the reaction CH3* → CH2* + H* on Ru(10-11) by r2SCAN+rVV10//rev-vdW-DF2 (remark: the same calculation in rev-vdW-DF2 missed its lab check) -> activation barrier relative to the adsorbed reactant 0.43 eV
reaction Co(iPr-dad)2* → Co(iPr-dad)* + iPr-dad* on Si-terminated CoSi2(111) precovered with 4.0 I per nm², 1.49 nm² cell, iPr-dad: 1,4-diisopropyl-1,4-diazabutadiene by optB88-vdW//rev-vdW-DF2 (remark: the same calculation in rev-vdW-DF2 missed its lab check on clean surfaces' barriers; the path may rise further; only an estimate, as no saddle converged) -> activation barrier relative to the adsorbed reactant 1.67 eV, saddle-point energy with respect to the gaseous reactant 0.00 eV
the reaction Si2H6* → 2 SiH3* on Mo(110) precovered with 3.6 Br per nm², 1.12 nm² cell by rev-vdW-DF2 (remark: this method missed its lab check on clean surfaces' barriers; it may split as it lands; only an estimate, as no saddle converged; further bonds break past the saddle; the top lies below the separated reactants or products) -> activation barrier relative to the adsorbed reactant -0.07 eV
scission of surface-bound RhH(PF3)2 into surface-bound RhH(PF3) and PF3 on Rh(111) by optB88-vdW//rev-vdW-DF2 (remark: the same calculation in rev-vdW-DF2 missed its lab check; a bond is so stretched that an adsorbate may be little more than its pieces; a ligand is bound by another atom than usual) -> activation barrier relative to the adsorbed reactant 0.10 eV
Ir(CH2CHCHCH2)* dissociation to Ir(CH2CHCCH2)* + H* at the (211) surface of iridium by RPBE//rev-vdW-DF2 -> activation barrier relative to the adsorbed reactant 0.92 eV
the reaction MoH2Cp2* → MoH2(Cp)* + (Cp)* on Si-terminated hexagonal MoSi2(10-11) by RPBE//rev-vdW-DF2 (remark: DFT didn't follow the whole path) -> activation barrier relative to the adsorbed reactant 1.14 eV, saddle-point energy with respect to the gaseous reactant 1.16 eV
SiH3I_ads → SiH2I_ads + H_ads on silicon-terminated TaSi2(10-12) by rev-vdW-DF2 (remark: this method missed its lab check; it probably has a faster way to split; the saddle is mainly another motion than the bond's breaking) -> activation barrier relative to the adsorbed reactant 0.09 eV, saddle-point energy with respect to the gaseous reactant -0.33 eV
breakup of a C6 chain into CCCC and C2 (all adsorbed) on the aluminum/scandium-terminated (111) face of Al3Sc, chain-C6: a chain of bare carbon atoms by r2SCAN+rVV10//rev-vdW-DF2 (remark: the same calculation in rev-vdW-DF2 missed its lab check) -> activation barrier relative to the adsorbed reactant 1.14 eV
reaction CH3NH* → CH3* + NH* on Si/Ti-terminated C54-TiSi2(131) (axes a < b < c) by optB88-vdW//rev-vdW-DF2 (remark: the same calculation in rev-vdW-DF2 missed its lab check) -> activation barrier relative to the adsorbed reactant 1.25 eV